Simulation summary

Ruddlesden-Popper Ba2TiO4, (001) film at -2% biaxial strain, space group I4/mmm
functional: DFT-PBEsol
remark: not checked against measurements
lowest zone-center optical phonon (28-atom cell, no LO-TO splitting): 49 cm-1
highest zone-center optical phonon (28-atom cell, no LO-TO splitting): 775 cm-1

perovskite AgTaO3, stress-free, space group R-3c
functional: DFT-PBEsol
remark: not checked against measurements
lowest zone-center optical phonon (20-atom cell, no LO-TO splitting): 13 cm-1
highest zone-center optical phonon (20-atom cell, no LO-TO splitting): 904 cm-1

TiO₂ with a rutile-type crystal structure, (110) film strained 25% of the way to the lattice of SnO2, space group Ima2
functional: DFT-PBEsol
remark: not checked against measurements
lowest zone-center optical phonon (24-atom cell, no LO-TO splitting): 21 cm-1
highest zone-center optical phonon (24-atom cell, no LO-TO splitting): 791 cm-1

TiO₂ in the rutile structure with Mg on 1 of the Ti sites and 1 O site left vacant in 8 formula units, film orientation: (001), biaxial strain: -2%, space group: Cm, configuration: lowest in energy found
functional: DFT-PBEsol
remark: not checked against measurements
lowest zone-center optical phonon (23-atom cell, no LO-TO splitting): 29 cm-1
highest zone-center optical phonon (23-atom cell, no LO-TO splitting): 856 cm-1

rock-salt MgO with 4 Be for Mg in 16 formula units, one quasi-random cell, (111) film at -1% biaxial strain, space group P1
functional: DFT-PBEsol
remark: not checked against measurements; for one orientation of the dopants
lowest zone-center optical phonon (32-atom cell, no LO-TO splitting): 168 cm-1
highest zone-center optical phonon (32-atom cell, no LO-TO splitting): 947 cm-1

Al-substituted anatase TiO₂ with 4 Al on the Ti sublattice and 2 vacancies on the O sublattice per 8 f.u., lowest-energy config. found, stress σ = 0, s.g. P1
functional: DFT-PBEsol
remark: not checked against measurements; the anatase cell is probably only metastable; the anatase cell is partly reconstructed
lowest zone-center optical phonon (22-atom cell, no LO-TO splitting): 78 cm-1
highest zone-center optical phonon (22-atom cell, no LO-TO splitting): 977 cm-1

perovskite SrTiO₃ with 7 Ti replaced by Zr in a supercell of 8 formula units, single SQS, zero stress, space group P1̄
functional: DFT-PBEsol
remark: not checked against measurements
lowest zone-center optical phonon (40-atom cell, no LO-TO splitting): 62 cm-1
highest zone-center optical phonon (40-atom cell, no LO-TO splitting): 787 cm-1

rutile cell of 16 TiO₂ formula units in which tin replaces 1 of the titanium atoms, stress-free, space group Cm
functional: DFT-PBEsol
remark: not checked against measurements
lowest zone-center optical phonon (48-atom cell, no LO-TO splitting): 30 cm-1
highest zone-center optical phonon (48-atom cell, no LO-TO splitting): 794 cm-1

rutile TiO2 with 1 Sn for Ti in 8 formula units, (110) film clamped to the lattice of MoO2, space group Cm
functional: DFT-PBEsol
remark: not checked against measurements
lowest zone-center optical phonon (24-atom cell, no LO-TO splitting): 59 cm-1
highest zone-center optical phonon (24-atom cell, no LO-TO splitting): 806 cm-1

(Al + Sb)-doped rutile TiO₂ (8-f.u. cell, Ti sites substituted with 4 Al and 4 Sb), lowest in energy of the arrangements tried, relaxed to σ_ij = 0, P4̄21m space group
functional: DFT-PBEsol
remark: not checked against measurements
lowest zone-center optical phonon (24-atom cell, no LO-TO splitting): 119 cm-1
highest zone-center optical phonon (24-atom cell, no LO-TO splitting): 785 cm-1

CaTiO₃ perovskite with 2 Nb on Ti sites and 1 calcium vacancy per 8 f.u., lowest-energy config. found, stress σ = 0, s.g. P1
functional: DFT-PBEsol
remark: not checked against measurements
lowest zone-center optical phonon (39-atom cell, no LO-TO splitting): 86 cm-1
highest zone-center optical phonon (39-atom cell, no LO-TO splitting): 838 cm-1

TiO₂ with a rutile-type crystal structure, (100) film clamped to the lattice of RhO2, space group Pnn2
functional: DFT-PBEsol
remark: not checked against measurements
lowest zone-center optical phonon (24-atom cell, no LO-TO splitting): 71 cm-1
highest zone-center optical phonon (24-atom cell, no LO-TO splitting): 819 cm-1

TiO₂ in the rutile structure with Al on 2 of the Ti sites and 1 O site left vacant in 16 formula units, most stable candidate in the search, +2% biaxially strained (101) layer with P1 symmetry
functional: DFT-PBEsol
remark: not checked against measurements; the rutile cell can't hold a distortion that may lower it; for one orientation of the dopants
lowest zone-center optical phonon (47-atom cell, no LO-TO splitting): 80 cm-1
highest zone-center optical phonon (47-atom cell, no LO-TO splitting): 865 cm-1

a (101) superlattice of rutile TiO2 and GeO2, 1 and 1 cation planes in turn, stress-free, space group P21/c
functional: DFT-PBEsol
remark: not checked against measurements
lowest zone-center optical phonon (24-atom cell, no LO-TO splitting): 28 cm-1
highest zone-center optical phonon (24-atom cell, no LO-TO splitting): 794 cm-1

Sr₅Ti₄O₁₃ member of the Ruddlesden-Popper homologous series, (001) film at -0.5% biaxial strain, space group Ccce
functional: DFT-PBEsol
remark: not checked against measurements
lowest zone-center optical phonon (44-atom cell, no LO-TO splitting): 46 cm-1
highest zone-center optical phonon (44-atom cell, no LO-TO splitting): 825 cm-1

SrTiO₃ perovskite, pseudomorphic (111) layer on CaRuO₃, P1̄ symmetry
functional: DFT-PBEsol
remark: not checked against measurements
lowest zone-center optical phonon (20-atom cell, no LO-TO splitting): 45 cm-1
highest zone-center optical phonon (20-atom cell, no LO-TO splitting): 846 cm-1

Ruddlesden-Popper Ba3Hf2O7, stress-free, space group I4/mmm
functional: DFT-PBEsol
remark: not checked against measurements
lowest zone-center optical phonon (24-atom cell, no LO-TO splitting): 34 cm-1
highest zone-center optical phonon (24-atom cell, no LO-TO splitting): 805 cm-1

SrTiO₃-based perovskite alloy with 1 Y on the Sr sublattice and 1 Al on the Ti sublattice per 8 formula units, single SQS, zero stress, space group P1
functional: DFT-PBEsol
remark: not checked against measurements
lowest zone-center optical phonon (40-atom cell, no LO-TO splitting): 71 cm-1
highest zone-center optical phonon (40-atom cell, no LO-TO splitting): 810 cm-1

Zn/Ta co-substituted anatase TiO₂ with 1 Zn and 2 Ta on the Ti sublattice per 8 f.u., lowest in energy of the arrangements tried, relaxed to σ_ij = 0, Cm space group
functional: DFT-PBEsol
remark: not checked against measurements
lowest zone-center optical phonon (24-atom cell, no LO-TO splitting): 48 cm-1
highest zone-center optical phonon (24-atom cell, no LO-TO splitting): 881 cm-1

B1-MgO/B1-BeO (001) superlattice, 2 and 1 cation planes in turn, stress-free, space group Cc
functional: DFT-PBEsol
remark: not checked against measurements; the rock-salt cell is probably only metastable; functionals give different forms of the rock-salt cell; functionals give different space groups
lowest zone-center optical phonon (24-atom cell, no LO-TO splitting): 125 cm-1
highest zone-center optical phonon (24-atom cell, no LO-TO splitting): 908 cm-1

BaTiO₃-based perovskite alloy with 1 Y on the Ti sublattice and 1 F on the O sublattice per 8 formula units, lowest-energy config. found, stress σ = 0, s.g. P1
functional: DFT-PBEsol
remark: not checked against measurements
lowest zone-center optical phonon (40-atom cell, no LO-TO splitting): 84 cm-1
highest zone-center optical phonon (40-atom cell, no LO-TO splitting): 794 cm-1

rutile TiO2, (001) film at -2% biaxial strain, space group P42/mnm
functional: DFT-PBEsol
remark: not checked against measurements
lowest zone-center optical phonon (24-atom cell, no LO-TO splitting): 46 cm-1
highest zone-center optical phonon (24-atom cell, no LO-TO splitting): 831 cm-1

TiO₂ in the rutile structure with Ga on 2 of the Ti sites and 1 O site left vacant in 16 formula units, lowest in energy of the arrangements tried, relaxed to σ_ij = 0, Cm space group
functional: DFT-PBEsol
remark: not checked against measurements
lowest zone-center optical phonon (47-atom cell, no LO-TO splitting): 58 cm-1
highest zone-center optical phonon (47-atom cell, no LO-TO splitting): 852 cm-1

rocksalt MgO with 4 Mg replaced by Ca in a supercell of 16 formula units, single SQS, zero stress, space group P1
functional: DFT-PBEsol
remark: not checked against measurements
lowest zone-center optical phonon (32-atom cell, no LO-TO splitting): 164 cm-1
highest zone-center optical phonon (32-atom cell, no LO-TO splitting): 620 cm-1

Sr₃Ti₂O₇ member of the Ruddlesden-Popper homologous series, (001) film at +3% biaxial strain, space group Cmc21
functional: DFT-PBEsol
remark: not checked against measurements
lowest zone-center optical phonon (24-atom cell, no LO-TO splitting): 79 cm-1
highest zone-center optical phonon (24-atom cell, no LO-TO splitting): 772 cm-1

perovskite SrHfO3, (001) film at -3% biaxial strain, space group I4/mcm
functional: DFT-PBEsol
remark: not checked against measurements; its symmetry isn't settled
lowest zone-center optical phonon (20-atom cell, no LO-TO splitting): 23 cm-1
highest zone-center optical phonon (20-atom cell, no LO-TO splitting): 851 cm-1

SrTiO₃ perovskite, pseudomorphic (111) layer on LaNiO₃, C2/m symmetry
functional: DFT-PBEsol
remark: not checked against measurements
lowest zone-center optical phonon (20-atom cell, no LO-TO splitting): 46 cm-1
highest zone-center optical phonon (20-atom cell, no LO-TO splitting): 851 cm-1

SrTiO₃ perovskite, Cc-symmetry film with +2% equibiaxial strain in the (111) plane
functional: DFT-PBEsol
remark: not checked against measurements; functionals give different space groups
lowest zone-center optical phonon (20-atom cell, no LO-TO splitting): 36 cm-1
highest zone-center optical phonon (20-atom cell, no LO-TO splitting): 799 cm-1

(Al + Ta)-doped rutile TiO₂ (8-f.u. cell, Ti sites substituted with 1 Al and 1 Ta), coherent epitaxial (110) film on SnO₂, most stable of the arrangements tested, P1 structure
functional: DFT-PBEsol
remark: not checked against measurements; functionals give different space groups; for one orientation of the dopants
lowest zone-center optical phonon (24-atom cell, no LO-TO splitting): 23 cm-1
highest zone-center optical phonon (24-atom cell, no LO-TO splitting): 848 cm-1

SrTiO₃-based perovskite alloy with 1 Y on the Ti sublattice and 1 F on the O sublattice per 8 formula units, lowest-energy config. found, stress σ = 0, s.g. P1
functional: DFT-PBEsol
remark: not checked against measurements
lowest zone-center optical phonon (40-atom cell, no LO-TO splitting): 69 cm-1
highest zone-center optical phonon (40-atom cell, no LO-TO splitting): 810 cm-1

Sr₂TiO₄ in the Ruddlesden-Popper structure with 4 substitutional Ca on the Sr sublattice per 4-formula-unit cell, lowest in energy of the arrangements tried, relaxed to σ_ij = 0, P4̄21m space group
functional: DFT-PBEsol
remark: not checked against measurements
lowest zone-center optical phonon (28-atom cell, no LO-TO splitting): 66 cm-1
highest zone-center optical phonon (28-atom cell, no LO-TO splitting): 814 cm-1

rutile-type TiO₂–SnO₂ superlattice with (100) interfaces, 1 and 1 cation planes in turn, stress-free, space group Cmm2
functional: DFT-PBEsol
remark: not checked against measurements
lowest zone-center optical phonon (24-atom cell, no LO-TO splitting): 52 cm-1
highest zone-center optical phonon (24-atom cell, no LO-TO splitting): 769 cm-1